Calculated properties

Compound & Symmetry & Case & Functional & Theoretical E$_{gap}$ [eV] \\
\hline
LuGaYN3 & Imm2 & at 3 GPa & HSE06@PBE & 2.26 \\
Ba$_2$HfPbO$_6$ & P4/mmm & - & WC & 0.48 \\